1. Th at the coincidence interface of Ir(111) with Ta-terminated WC-type TaN(0001), substituting on the most compressed Ir site, one solute atom per 1.02 nm², matched at 16:13 surface cells, rotated by 13.9°, TaN strained by 2.7% and 2.7%: r²SCAN (remark: not checked against measurements; an idealized interface, with no sites tried inside the TaN) dopant or impurity segregation energy, bulk Ir substitutional site as zero (negative if trapped) -0.07 eV
2. clean Si(001)-2×1, band of the antisymmetric Si-H stretch of SiH3 bonded to Ge (2 modes per cell) at the reacting site after the step SiH4(g) → SiH3* + H* (at neighbouring atoms of two dimers in one row (bare Si and bare Ge)), 2.4 nm² cell: GGA-PBEsol (remark: not checked against measurements; the product may have lower forms) IR band intensity per simulation cell (electric field along the surface normal) 4.3 km/mol
3. e + SiF3(OH) → F + SiF2(OH)+ + 2e (dissociative ionization, gas phase): r2SCAN-D4//ωB97X-D3(BJ) (remark: not checked against measurements) thermodynamic energy threshold E_thr at 0 K 15.21 eV
4. cobalt disilicide [Fm-3m], copper dopant on a cobalt site: RPBE + defect scattering theory (remark: not checked against measurements) residual resistivity per atomic percent in the dilute limit 1.74 μΩ cm per at.%
5. hexamethyldisiloxane adsorbed on hydroxylated α-Al2O3(0001), with 15.3 bridging OH per nm², coverage 0.73 per nm², intact: rev-vdW-DF2//r2SCAN+rVV10 (remark: not checked against measurements) ΔE_ads (negative means binding) -0.69 eV
6. amorphous InGaZnO4 of low density (4.75 g/cm³), O atom (bonded to 2 In and 1 Zn; 3.27 Å from the defect) at interstitial H (charge -1; as H on metal; nearest metals In at 1.7 Å, In at 3.0 Å, Ga at 3.2 Å, In at 3.3 Å and Zn at 3.6 Å): r²SCAN (remark: such values missed their lab check; a learned potential made the glass; usually not the lowest form at this charge) nuclear quadrupole coupling constant C_Q of ¹⁷O 5.82 MHz, electric-field-gradient (EFG) asymmetry η 0.58
7. SiO2 (amorphous, Si-CH3 coverage 4.1 nm⁻²), C atom (in C5H8O2; bonded to H and 2 C, and to C of the surface) of reacted acetylacetone (enol) (turned into C6H11O2 (with CH3 from the slab, on Si)), coverage 0.69 per nm²: HSE06 ΔSCF on r2SCAN+rVV10 geometries (remark: its lab check passed, but had no case like this; one small patch, and a learned potential made the glass; other products may be lower) C 1s core ionization energy (relative to the vacuum level of the surface with no adsorbate, calibrated using one experimental peak) 289.63 eV
8. gas-phase silylation Rh(hfac)(CO)2 + Si2H6 → Rh(SiH3)(CO)2 + SiH3OC(CF3)(CHC(CF3)(O)), hfac: hexafluoroacetylacetonate: ωB97M-V//ωB97X-D3(BJ) (remark: not checked against measurements) H(TS) − ΣH(isolated starting reactants) at 298 K for step 1 of 2 on the singlet path 65.9 kJ mol⁻¹
9. Nb–N bond-breaking step in wet etching of surface-oxidized niobium nitride by aqueous H2O2 (NbO(OH)2-NHNbO(OH)2 cluster, no O–O scission), 3 further explicit waters, etchant at 1 mol/L, a path on which the metal first binds the new group: LC-ωPBE-D3(BJ)/SMD//B3LYP-D4 (remark: this method missed its lab check; no saddle was found, so a constrained structure stands in for it; in ωB97M-V/SMD it lies below a neighboring minimum, so is no barrier from that side; includes the metal's uptake of water; the metal may hold too few waters; forms with a further bridge, which can be much lower, were left out) TS3 free energy vs. free reactants (Nb-N bond rupture, 25 °C) -38.6 kJ mol⁻¹
10. proton bonded to O at the 180° domain wall on (100) in polar orthorhombic (Pca2₁) HfO2, with the tetragonal pattern kept and the polar layers in register, charge +1, defect at (0.25, 0.25, 0.25) of the non-polar parent's cell, 4-fold O site, one defect per 51 Å² of wall, wall moving with oxygen staying in its cation tetrahedron: r2SCAN on r2SCAN+rVV10 geometries (remark: not checked against measurements; depends on the cell's width) domain-wall motion barrier without the defect, for the same wall area 0.321 eV
11. Σ5 (001) twist grain boundary in bcc W: GGA-PBEsol (remark: the same calculation in r2SCAN missed its lab check) specific grain boundary energy 2.829 J/m²
12. gas-phase dissociative electron attachment e⁻ + SiMeBr → SiBr⁻ + CH3: r2SCAN-D4//ωB97X-D3(BJ) (remark: not checked against measurements) thermodynamic energy threshold E_thr at 0 K 1.37 eV
13. gas-phase ligand exchange Cu(dmap)2 + BH3 → CuH(dmap) + BH2OCH(CH2N(CH3)2)(CH3), dmap: 1-dimethylamino-2-propoxide: transition-state theory with Eckart tunneling on PBE0-D3(BJ)//ωB97X-D3(BJ) (remark: not checked against measurements; in ωB97M-V at 300 °C it's limited by collisions, so only an upper bound; overstated, as the saddle lies below the reactants) decadic logarithm of the reaction rate constant in cm³ per molecule per second at 100 °C in the high-pressure limit -9.2, decadic logarithm of the reaction rate constant in cm³ per molecule per second at 200 °C in the high-pressure limit -9.2, decadic logarithm of the reaction rate constant in cm³ per molecule per second at 300 °C in the high-pressure limit -9.1, decadic logarithm of the reaction rate constant in cm³ per molecule per second at 400 °C in the high-pressure limit -9.1
14. SiHF3* on Si-terminated PtSi(011) (setting with b < a < c): optB88-vdW//rev-vdW-DF2 (remark: the same calculation in rev-vdW-DF2 missed its lab check on binding energies) harmonic-oscillator adsorption free energy at 10 Pa, 200 °C 0.80 eV, harmonic-oscillator adsorption free energy at 10 Pa, 300 °C 1.01 eV, harmonic-oscillator adsorption free energy at 10 Pa, 400 °C 1.22 eV
15. hydroxylated monoclinic HfO2(001), with 7.6 bridging OH per nm², reaction O-H* + O-Hf(NEtMe)3* → (O)2Hf(NEtMe)2* + HNEtMe (later ligand exchange; following O-H* + Hf(NEtMe)4 → O-Hf(NEtMe)3* + HNEtMe; the grafted Hf is bonded to two O and one OH of the surface), 1.06 nm² cell: HSE06-D3(BJ)//r2SCAN+rVV10 (remark: r2SCAN+rVV10 missed its lab check on barriers) energy barrier 0.44 eV, barrier for the back reaction of the adsorbed products 1.23 eV, Ea,overall incl. desorption (largest energy increase from any state to a later one) 1.23 eV
16. gaseous Si(OH)(OMe)3, name: hydroxytrimethoxysilane: binary-encounter-Bethe (BEB) theory on Hartree-Fock orbitals with an ωB97M-V threshold (remark: not checked against measurements) total EI cross section (100 eV) 16.6 Å², total EI cross section (200 eV) 13.9 Å², total EI cross section (500 eV) 8.48 Å², total EI cross section (1000 eV) 5.22 Å²